DFT results

crystal  symmetry  method  volume [Å^3/atom]
ZrTaCoNi<sub>3</sub> intermetallic  R3m, #160  BEEF-vdW  14
strontium zinc fluoride SrZn<sub>2</sub>F<sub>6</sub>  P-31m, #162  PET-MAD-S 1.6 (machine-learned potential)  14
ordered Al<sub>0.75</sub>Ga<sub>0.25</sub>As<sub>0.75</sub>Sb<sub>0.25</sub>  Cm, #8  MACE-MPA-0 (machine-learned potential)  25
Cs<sub>3</sub>Cl<sub>2</sub>Br  P-3m1, #164  HSE  46
lanthanum rhodium germanide LaRhGe  P6<sub>3</sub>/mmc, #194  r²SCAN  22
cesium tin fluoride Cs<sub>2</sub>SnF<sub>6</sub>  P-3m1, #164  SevenNet-l3i5 (machine-learned potential)  21
ordered Cu<sub>2</sub>SiSe<sub>0.5</sub>S<sub>2.5</sub>  Cm, #8  HSE  18
zirconium palladium platinum arsenide Zr<sub>3</sub>Pd<sub>3</sub>PtAs<sub>4</sub>  Cm, #8  GGA-PBEsol  20